Formula & Symmetry & Functional & Result \\
\hline
C5H5NICl & #2 & r2SCAN+rVV10 & elastic constant C11 15.1 GPa; elastic constant C12 6.6 GPa; elastic constant C13 13.3 GPa; elastic constant C22 18.4 GPa; elastic constant C23 5.6 GPa; elastic constant C33 18.1 GPa \\
AlLa & #63 & r2SCAN & elastic constant C44 39.8 GPa; elastic constant C55 28.4 GPa; elastic constant C66 31.4 GPa \\
PbFe3O13P3 & #11 & r2SCAN+U & elastic constant C11 111 GPa; elastic constant C12 58.2 GPa; elastic constant C13 60.1 GPa; elastic constant C22 234 GPa; elastic constant C23 70.1 GPa; elastic constant C33 175 GPa \\
BiLa4SbS2 & #10 & r2SCAN+rVV10 & elastic constant C46 22.6 GPa \\
Rh2Ba8F & #12 & r2SCAN+rVV10 & elastic constant C46 1.7 GPa \\
wurtzite BeTe & - & r2SCAN & elastic constant C11 120 GPa; elastic constant C12 33.6 GPa; elastic constant C13 20.6 GPa; elastic constant C33 140 GPa; elastic constant C44 35.3 GPa \\
Ca2Pt7InP3 & I-4m2 & r2SCAN & elastic constant C11 230 GPa; elastic constant C12 126 GPa; elastic constant C13 128 GPa; elastic constant C33 237 GPa; elastic constant C44 54.8 GPa; elastic constant C66 42.3 GPa \\
YScSi2O7 & C2 & r2SCAN & elastic constant C46 25.5 GPa \\
TlPbI3 & Cmcm & r2SCAN+rVV10 & elastic constant C44 2.3 GPa; elastic constant C55 8.5 GPa; elastic constant C66 14.9 GPa \\
SnSc3C & #221 & r2SCAN & elastic constant C11 236 GPa; elastic constant C12 43.6 GPa; elastic constant C44 83.4 GPa \\
K3LaP2O8 & #11 & r2SCAN & elastic constant C46 -1.3 GPa \\
CaMn3O13P3 & #11 & r2SCAN+U & elastic constant C11 73.2 GPa; elastic constant C12 84.9 GPa; elastic constant C13 46.9 GPa; elastic constant C22 280 GPa; elastic constant C23 71.1 GPa; elastic constant C33 215 GPa \\
Zr7Ca2O16 & #148 & r2SCAN & elastic constant C11 306 GPa; elastic constant C12 124 GPa; elastic constant C13 124 GPa; elastic constant C33 303 GPa; elastic constant C44 99.8 GPa; elastic constant C14 0.7 GPa \\
Al4Ta2Y & #139 & r2SCAN & elastic constant C11 223 GPa; elastic constant C12 96.2 GPa; elastic constant C13 63.9 GPa; elastic constant C33 269 GPa; elastic constant C44 87.4 GPa; elastic constant C66 122 GPa \\
In2Ag3Sr2 & #63 & r2SCAN & elastic constant C11 71.8 GPa; elastic constant C12 27.8 GPa; elastic constant C13 39.8 GPa; elastic constant C22 85.7 GPa; elastic constant C23 33.0 GPa; elastic constant C33 72.7 GPa \\
CH3CsN2O & #19 & r2SCAN+rVV10 & elastic constant C44 12.4 GPa; elastic constant C55 12.8 GPa; elastic constant C66 8.4 GPa \\
HoNiGe3 & Cmmm & r2SCAN & elastic constant C11 195 GPa; elastic constant C12 71.2 GPa; elastic constant C13 50.5 GPa; elastic constant C22 265 GPa; elastic constant C23 52.6 GPa; elastic constant C33 187 GPa \\
MgNb3Fe8 & R3m & r2SCAN & elastic constant C11 274 GPa; elastic constant C12 89.5 GPa; elastic constant C13 78.5 GPa; elastic constant C33 289 GPa; elastic constant C44 87.3 GPa; elastic constant C14 -16.3 GPa \\
Ga2PbBr8 & #12 & r2SCAN+rVV10 & elastic constant C46 -1.4 GPa \\
KSbI4 & C2/m & r2SCAN+rVV10 & elastic constant C44 7.0 GPa; elastic constant C55 5.9 GPa; elastic constant C66 6.7 GPa; elastic constant C15 -1.4 GPa; elastic constant C25 0.6 GPa; elastic constant C35 -0.4 GPa \\
CaAsF7 & #2 & r2SCAN & elastic constant C11 96.0 GPa; elastic constant C12 21.8 GPa; elastic constant C13 17.9 GPa; elastic constant C22 80.6 GPa; elastic constant C23 46.2 GPa; elastic constant C33 69.7 GPa \\
La2Sb2O7 & #1 & r2SCAN & elastic constant C45 -4.6 GPa; elastic constant C46 -5.4 GPa; elastic constant C56 6.5 GPa \\
GaMnSrP & #129 & r2SCAN+rVV10 & elastic constant C11 99.2 GPa; elastic constant C12 29.4 GPa; elastic constant C13 25.5 GPa; elastic constant C33 98.1 GPa; elastic constant C44 9.0 GPa; elastic constant C66 23.2 GPa \\
Hf2Al3Si2 & C2/m & r2SCAN & elastic constant C11 234 GPa; elastic constant C12 90.3 GPa; elastic constant C13 80.6 GPa; elastic constant C22 208 GPa; elastic constant C23 106 GPa; elastic constant C33 185 GPa \\